Simulation summary

| Crystal | Symmetry | Case | Functional | Remark | Result | experimental value |
|---|---|---|---|---|---|---|
| monoclinic SbOF3 | P21/m | - | HSE06 hybrid DFT | - | theoretical bandgap energy 5.12 eV | - |
| Bi3SbS6 | R-3m | - | HSE06 with spin-orbit coupling | - | theoretical bandgap energy 0.42 eV | - |
| triclinic Cs8Pb7HgBr24 | P-1 | (10-1) slab | r2SCAN+rVV10 | may be polar | E_surf 0.28 J/m2 | - |
| hexagonal zirconium monotelluride | P-6m2 | - | r2SCAN meta-GGA | - | density 7.49 g/cc; energy above the convex hull of competing phases -26 meV/atom; cohesive energy (E_coh) 5.02 eV atom⁻¹; density of states at the Fermi energy 0.12 per eV per atom | - |
| RbKCu2Te2 | P-3m1 | interstitial H | r2SCAN, against HSE06's band edges | - | acceptor transition level relative to the valence band maximum 0.50 eV; ionisation energy of the defect's deepest level with respect to the closer band edge 0.50 eV | - |
| Zr3InN | Pm-3m | - | r2SCAN meta-GGA | - | magnetization M 0.00 μB per atom | - |
| cubic Fe2TiSi | F-43m | - | r2SCAN meta-GGA | - | volume per atom 12.7 Å³/atom | - |
| monoclinic Ta2SiO7 | C2/c | - | r2SCAN meta-GGA | - | shear modulus of elasticity 72 GPa; Young's modulus 178 GPa | - |
| BaSrLaInO5 | Pnma | - | r2SCAN meta-GGA | - | formation energy -2.81 eV atom⁻¹ | - |
| rhombohedral GaAlO3 | R3c | - | HSE06 hybrid DFT | - | magnetization M 0.00 μB per atom | - |
| MoO(PO4) | P4/n | - | r2SCAN+U | - | formation energy -2.25 eV atom⁻¹ | - |
| Cs3AsSe3 | P213 | - | r2SCAN+rVV10 | - | volume per atom 41.0 Å³/atom | - |
| orthorhombic Ni5Cu7 | Cmmm | - | r2SCAN meta-GGA | the magnetic order is undecided | maximum magnetic moment on an individual atom 0.59 μB; saturation magnetisation μ_0M_s 0.20 T; absolute value of the spin polarization at EF 49 %; energy advantage of parallel spin alignment over the best alternative arrangement 2 meV per magnetic atom | - |
| tetragonal Fe5GeB2 | I4/mcm | - | r2SCAN meta-GGA | - | shear modulus of elasticity 114 GPa; Young's modulus 287 GPa | - |
| hexagonal Zr3Ni2Si3 | P-62m | (10-10) slab, non-spin-polarized | r2SCAN meta-GGA | - | E_surf 1.79 J/m2 | - |
| trigonal Ti10Ga3PbSnC6 | P3m1 | - | GGA-PBEsol | - | magnetization M 0.00 μB per atom | - |
| tetragonal ordered AlAs0.5P0.5 | I-42d | - | r2SCAN+rVV10 | - | magnetization M 0.00 μB per atom | - |
| Ni3Al2Si3 | R3m | (11-20) surface, no spin | r2SCAN meta-GGA | - | work function 4.82 eV | - |
| hausmannite (manganese(II,III) oxide) | - | - | HSE06 hybrid DFT | - | theoretical direct band gap 2.95 eV; density 4.83 g/cc; energy above the convex hull of competing phases -70 meV/atom | density 4.7 g/cm³ (hausmannite) |
| trigonal RbZr2N3 | P-3m1 | - | r2SCANh | - | volume per atom 14.8 Å³/atom | - |
| rhombohedral MnCo2Ni2Al5 | R-3m | - | r2SCAN meta-GGA | - | density 5.84 g/cc; energy above the convex hull of competing phases 52 meV/atom; cohesive energy (E_coh) 4.50 eV atom⁻¹; density of states at the Fermi energy 0.32 per eV per atom | - |
| rhombohedral La2NF | R-3m | (0001) slab | RPBE | on the La side of (0001), next to La | dissociation barrier of adsorbed N2 (RPBE) 1.20 eV; transition-state energy ETS for dissociative adsorption of N2 with the RPBE functional -0.06 eV; RPBE dissociative adsorption energy of N2 (adjacent fragments) -1.75 eV | - |
| AgCd4InTe2Se4 | C2 | - | r2SCAN+rVV10 | - | density 5.73 g/cc; energy above the convex hull of competing phases 27 meV/atom; cohesive energy (E_coh) 2.81 eV atom⁻¹ | - |
| tetragonal Y5Bi4Se | I4/m | - | r2SCAN+rVV10 | - | volume per atom 29.7 Å³/atom | - |
| orthorhombic ordered Ba0.75Sr0.25Al2 | Pmm2 | - | r2SCAN meta-GGA | - | shear modulus of elasticity 34 GPa; Young's modulus 79 GPa | - |
| monoclinic Tb2MoSi2 | C2/m | - | r2SCAN meta-GGA | 4f moments left out | magnetization M 0.00 μB per atom | - |
| rhombohedral ScGaO3 | R-3 | - | GGA-PBEsol | - | area-weighted mean surface energy from the Wulff construction 1.25 J/m2; fraction of the Wulff shape covered by the predominant {hkl} family 31 %; equilibrium morphology flatness 1.16; elongation of the Wulff shape 1; sphericity of the Wulff shape 0.95; formation energy of a 5-nanometer particle -2.635 eV atom⁻¹ | - |
| trigonal SiB38N37 | P3 | - | r2SCAN meta-GGA | - | volume per atom 10.8 Å³/atom | - |
| hexagonal rubidium perchlorate | P6222 | - | HSE06 hybrid DFT | - | theoretical bandgap energy 7.40 eV | - |
| monoclinic RbCuGaAlS4 | C2/c | - | r2SCAN meta-GGA | - | energy above the convex hull of competing phases 2 meV/atom | - |
| CuCrO4 | P-1 | - | r2SCAN+U+rVV10 | - | maximum magnetic moment on an individual atom 0.70 μB; saturation magnetisation μ_0M_s 0.00 T; energy advantage of parallel spin alignment over the best alternative arrangement -9 meV per magnetic atom | - |
| tetragonal ordered HgSe0.75S0.25 | I-42m | - | r2SCAN+rVV10 | - | volume per atom 28.1 Å³/atom | - |